Computed values

- wurtzite ZnO, nearest-neighbor Na<sub>Zn</sub>–Cu<sub>Zn</sub> pair, charge 0, spin 1, about Cs symmetry, nucleus: Zn with 4 O at 1.96 to 1.97 Å, 3.25 Å from the atom with the most spin, mean of 2 alike: PBEsol on HSE06 geometries ⁶⁷Zn quadrupolar coupling constant C<sub>Q</sub> 5.81 MHz, spin-up minus spin-down electron count in the atom's Voronoi cell 0.012 electrons
- c-In<sub>2</sub>O<sub>3</sub>, nearest-neighbor Zn<sub>In</sub>–Sn<sub>In</sub> pair, charge +1, spin 1/2, on the In site with 6 O at a mean 2.19 Å and the In site with 6 O at a mean 2.19 Å, about C1 symmetry, nucleus: Zn with 4 O at 2.01 to 2.15 Å, part of the defect, 2.63 Å from the atom with the most spin: DD-PBE0 on HSE06 geometries (remark: a lower, rearranged state exists; the sign means little, as η is near 1) ⁶⁷Zn quadrupolar coupling constant C<sub>Q</sub> -9.78 MHz
- ZnGaInO<sub>4</sub> (P2/m, no. 10), nearest-neighbor V<sub>In</sub>–N<sub>O</sub> pair, Ga and Zn ordered in rows, charge +1, spin 1/2, on the In site with 6 O at a mean 2.19 Å and the O site with 1 Ga and 3 In at a mean 2.15 Å, about C1 symmetry, nucleus: Zn with 4 O at 1.93 to 2.16 Å, 3.84 Å from the atom with the most spin: DD-PBE0 on HSE06 geometries ⁶⁷Zn quadrupolar coupling constant C<sub>Q</sub> 31.3 MHz, spin-up minus spin-down electron count in the atom's Voronoi cell 0.003 electrons